DFT results

When Sc on Al's site next to interstitial N in wurtzite AlN [P63mc] (charge +2, spin 1/2, about Cs symmetry, nucleus: Al with 4 N at 1.86 to 1.92 Å, 3.37 Å from the atom with the most spin, mean of 2 alike) is calculated with HSE (remark: the isotropic part lacks core polarization), the isotropic component of the aluminum-27 hyperfine interaction is 2.30 MHz and the ²⁷Al anisotropic hyperfine constant b (A∥ = a + 2b) is 0.37 MHz.
We ran DD-PBE0 on HSE06 geometries on the complex formed by a Ge-on-Al substitution and a Zr-on-Al substitution (Ge_{Al}–Zr_{Al}) in sapphire (alumina) (charge -1, spin 1/2, about C3 symmetry, nucleus: Al with 6 O at 1.79 to 1.99 Å, 2.99 Å from the atom with the most spin, mean of 3 alike) (remark: the isotropic part lacks core polarization) and found that its isotropic component of the aluminum-27 hyperfine interaction is 3.51 MHz and its ²⁷Al anisotropic hyperfine constant b (A∥ = a + 2b) is 0.41 MHz.